ωB97M-V//r²SCAN+rVV10 predicts that the reaction HfCl3* + F* + HCl(g) → HfCl4* + HF(g) at a top Hf atom (originally bonded to 5 F and 1 O) on amorphous HfO2 with 6.7×10¹⁴ F atoms/cm² (1.19 nm² cell) (remark: not checked against measurements; a state may be metastable; one patch of a glass that a learned potential made; the surface is metastable, as it has a lower form) has a reaction energy of the ligand's uptake of 0.23 eV.

RPBE//r²SCAN+rVV10 gives the reaction Hf* + F* + HBr(g) → HfBr* + HF(g) at a top Hf atom (originally bonded to 6 F) on HfF4(100) (1.52 nm² cell) (remark: not checked against measurements) a reaction energy of the ligand's uptake of 0.40 eV.